ordered Sn0.5Ge0.5Se [Pmc2_1]
functional: r2SCAN+rVV10 shifted to the HSE06 gap
static refractive index n(0): 3.72
ε_inf: 13.8
real part of the complex refractive index at 589 nm: 5.32
Δn(λ → ∞): 0.137
optical anisotropy Δn (589 nm): 1.021
direct absorption onset at α = 1 μm⁻¹: 1.52 eV

Ag4P2S7 [C2/c]
functional: r2SCAN shifted to the HSE06 gap
static refractive index n(0): 2.46
ε_inf: 6.07
real part of the complex refractive index at 589 nm: 2.60
Δn(λ → ∞): 0.070
optical anisotropy Δn (589 nm): 0.088
Abbe value: 13

Tl2CuSe2O6 [C2/m]
functional: r2SCAN+rVV10 shifted to the HSE06 gap
static refractive index n(0): 2.06
ε_inf: 4.23
real part of the complex refractive index at 589 nm: 2.14
Δn(λ → ∞): 0.160
optical anisotropy Δn (589 nm): 0.200
Abbe value: 15

TaAmAlO5 [C2/c]
functional: r2SCAN shifted to the HSE06 gap
static refractive index n(0): 2.41
ε_inf: 5.83
real part of the complex refractive index at 589 nm: 2.40
Δn(λ → ∞): 0.079
optical anisotropy Δn (589 nm): 0.971
direct absorption onset at α = 1 μm⁻¹: 1.47 eV

ScCu2O4 [I4_1/a]
functional: r2SCAN shifted to the HSE06 gap
static refractive index n(0): 2.71
ε_inf: 7.34
real part of the complex refractive index at 589 nm: 3.33
Δn(λ → ∞): 0.541
optical anisotropy Δn (589 nm): 0.930
direct absorption onset at α = 1 μm⁻¹: 1.77 eV

HfCsSe2F [P2_1/m]
functional: r2SCAN+rVV10 shifted to the HSE06 gap
static refractive index n(0): 2.28
ε_inf: 5.19
real part of the complex refractive index at 589 nm: 2.53
Δn(λ → ∞): 0.500
optical anisotropy Δn (589 nm): 0.854
direct absorption onset at α = 1 μm⁻¹: 2.49 eV

PdNiSc2Sb2 [Pm]
functional: r2SCAN shifted to the HSE06 gap
static refractive index n(0): 4.06
ε_inf: 16.5
real part of the complex refractive index at 589 nm: 4.58
Δn(λ → ∞): 0.017
optical anisotropy Δn (589 nm): 0.061
direct absorption onset at α = 1 μm⁻¹: 1.24 eV

Co2YTlCl8 [R-3]
functional: r2SCAN+U+rVV10 shifted to the HSE06 gap
static refractive index n(0): 1.83
ε_inf: 3.35
real part of the complex refractive index at 589 nm: 1.87
Δn(λ → ∞): 0.015
optical anisotropy Δn (589 nm): 0.018
Abbe value: 32

RbMnCl3·2H2O [P-1]
functional: r2SCAN+U shifted to the HSE06 gap
static refractive index n(0): 1.64
ε_inf: 2.68
real part of the complex refractive index at 589 nm: 1.65
Δn(λ → ∞): 0.067
optical anisotropy Δn (589 nm): 0.071
Abbe value: 48

SnIn2Se5 [P1]
functional: r2SCAN+rVV10 shifted to the HSE06 gap
static refractive index n(0): 2.60
ε_inf: 6.76
real part of the complex refractive index at 589 nm: 2.98
Δn(λ → ∞): 0.313
optical anisotropy Δn (589 nm): 0.398
direct absorption onset at α = 1 μm⁻¹: 1.84 eV

Th2S3-type Ti2O3
functional: r2SCAN+U shifted to the HSE06 gap
static refractive index n(0): 3.12
ε_inf: 9.71
real part of the complex refractive index at 589 nm: 4.22
Δn(λ → ∞): 0.418
optical anisotropy Δn (589 nm): 0.648
direct absorption onset at α = 1 μm⁻¹: 1.64 eV
experiment: Ti2O3 (R-3c): electronic permittivity 31.2 (in the basal plane, IR reflectance oscillator fit)

TlAg2ICl2 [P21/m]
functional: r2SCAN+rVV10 shifted to the HSE06 gap
static refractive index n(0): 2.16
ε_inf: 4.66
real part of the complex refractive index at 589 nm: 2.25
Δn(λ → ∞): 0.071
optical anisotropy Δn (589 nm): 0.094
Abbe value: 16

InHgF6 [P-1]
functional: r2SCAN shifted to the HSE06 gap
static refractive index n(0): 1.87
ε_inf: 3.50
real part of the complex refractive index at 589 nm: 2.02
Δn(λ → ∞): 0.392
optical anisotropy Δn (589 nm): 1.276
direct absorption onset at α = 1 μm⁻¹: 1.85 eV

Ba2OS [R-3m]
functional: r2SCAN+rVV10 shifted to the HSE06 gap
static refractive index n(0): 2.07
ε_inf: 4.29
real part of the complex refractive index at 589 nm: 2.15
Δn(λ → ∞): 0.032
optical anisotropy Δn (589 nm): 0.032
Abbe value: 16

ZrCeCa2N4 [P2/m]
functional: r2SCAN shifted to the HSE06 gap
static refractive index n(0): 2.80
ε_inf: 7.81
real part of the complex refractive index at 589 nm: 3.37
Δn(λ → ∞): 0.284
optical anisotropy Δn (589 nm): 0.468
direct absorption onset at α = 1 μm⁻¹: 1.87 eV

Ra3SrTe4 [Cmmm]
functional: r2SCAN+rVV10 shifted to the HSE06 gap
static refractive index n(0): 2.30
ε_inf: 5.29
real part of the complex refractive index at 589 nm: 2.49
Δn(λ → ∞): 0.004
optical anisotropy Δn (589 nm): 0.007
direct absorption onset at α = 1 μm⁻¹: 2.75 eV

C10H6B2N4F4 [C2/m]
functional: r2SCAN+rVV10 shifted to the HSE06 gap
static refractive index n(0): 1.73
ε_inf: 3.00
real part of the complex refractive index at 589 nm: 1.77
Δn(λ → ∞): 0.546
optical anisotropy Δn (589 nm): 0.603
Abbe value: 26

K2DyTmSe4 [P2/m]
functional: r2SCAN+rVV10 shifted to the HSE06 gap
static refractive index n(0): 2.28
ε_inf: 5.20
real part of the complex refractive index at 589 nm: 2.42
Δn(λ → ∞): 0.122
optical anisotropy Δn (589 nm): 0.168
direct absorption onset at α = 1 μm⁻¹: 3.55 eV

NpCuLi4O6 [C2]
functional: r2SCAN shifted to the HSE06 gap
static refractive index n(0): 2.05
ε_inf: 4.22
real part of the complex refractive index at 589 nm: 2.12
Δn(λ → ∞): 0.165
optical anisotropy Δn (589 nm): 0.190
Abbe value: 20

Cs2AgBr2F2 [Cmce]
functional: r2SCAN+rVV10 shifted to the HSE06 gap
static refractive index n(0): 1.84
ε_inf: 3.38
real part of the complex refractive index at 589 nm: 1.83
Δn(λ → ∞): 0.264
optical anisotropy Δn (589 nm): 0.114
direct absorption onset at α = 1 μm⁻¹: 1.96 eV

CrZnCsCl6 [P312]
functional: r2SCAN+U+rVV10 shifted to the HSE06 gap
static refractive index n(0): 1.74
ε_inf: 3.02
real part of the complex refractive index at 589 nm: 1.77
Δn(λ → ∞): 0.016
optical anisotropy Δn (589 nm): 0.020
Abbe value: 29

PuMgLi2Se4 [P2/m]
functional: r2SCAN shifted to the HSE06 gap
static refractive index n(0): 2.73
ε_inf: 7.48
real part of the complex refractive index at 589 nm: 2.82
Δn(λ → ∞): 0.352
optical anisotropy Δn (589 nm): 0.329
direct absorption onset at α = 1 μm⁻¹: 1.42 eV

KCmMo2O8 [I-4]
functional: r2SCAN shifted to the HSE06 gap
static refractive index n(0): 2.06
ε_inf: 4.24
real part of the complex refractive index at 589 nm: 2.11
Δn(λ → ∞): 0.057
optical anisotropy Δn (589 nm): 0.062
Abbe value: 29

Ga2PbBr4 [Cmmm]
functional: r2SCAN shifted to the HSE06 gap + spin-orbit coupling
static refractive index n(0): 2.37
ε_inf: 5.60
real part of the complex refractive index at 589 nm: 2.63
Δn(λ → ∞): 0.053
optical anisotropy Δn (589 nm): 0.057
direct absorption onset at α = 1 μm⁻¹: 2.05 eV

PrV2O6(IO3) [Pbcm]
functional: r2SCAN shifted to the HSE06 gap
static refractive index n(0): 2.08
ε_inf: 4.32
real part of the complex refractive index at 589 nm: 2.15
Δn(λ → ∞): 0.074
optical anisotropy Δn (589 nm): 0.076
Abbe value: 22

UCu2Cs2S4 [C2/m]
functional: r2SCAN+rVV10 shifted to the HSE06 gap
static refractive index n(0): 2.39
ε_inf: 5.71
real part of the complex refractive index at 589 nm: 2.78
Δn(λ → ∞): 0.289
optical anisotropy Δn (589 nm): 0.905
direct absorption onset at α = 1 μm⁻¹: 2.13 eV

NiFeCrO4 [P4122]
functional: r2SCAN+U shifted to the HSE06 gap
static refractive index n(0): 2.22
ε_inf: 4.94
real part of the complex refractive index at 589 nm: 2.33
Δn(λ → ∞): 0.001
optical anisotropy Δn (589 nm): 0.004
Abbe value: 14

C12H19N5O2 [P-1]
functional: r2SCAN+rVV10 shifted to the HSE06 gap
static refractive index n(0): 1.76
ε_inf: 3.08
real part of the complex refractive index at 589 nm: 1.81
Δn(λ → ∞): 0.318
optical anisotropy Δn (589 nm): 0.392
Abbe value: 17

Cd2Cs2Po2S [C2/m]
functional: r2SCAN shifted to the HSE06 gap + spin-orbit coupling
static refractive index n(0): 2.56
ε_inf: 6.55
real part of the complex refractive index at 589 nm: 2.94
Δn(λ → ∞): 0.235
optical anisotropy Δn (589 nm): 0.476
direct absorption onset at α = 1 μm⁻¹: 1.42 eV

InK6Te4Cl [P6_3mc]
functional: r2SCAN+rVV10 shifted to the HSE06 gap
static refractive index n(0): 2.08
ε_inf: 4.31
real part of the complex refractive index at 589 nm: 2.21
Δn(λ → ∞): 0.005
optical anisotropy Δn (589 nm): 0.011
Abbe value: 9.7

ZrSr2F8 [I-42m]
functional: r2SCAN shifted to the HSE06 gap
static refractive index n(0): 1.48
ε_inf: 2.18
real part of the complex refractive index at 589 nm: 1.49
Δn(λ → ∞): 0.000
optical anisotropy Δn (589 nm): 0.000
Abbe value: 90

FeCoBr6 [C2/m]
functional: r2SCAN+U+rVV10 shifted to the HSE06 gap
static refractive index n(0): 2.90
ε_inf: 8.42
real part of the complex refractive index at 589 nm: 2.57
Δn(λ → ∞): 0.529
optical anisotropy Δn (589 nm): 0.506
direct absorption onset at α = 1 μm⁻¹: 0.51 eV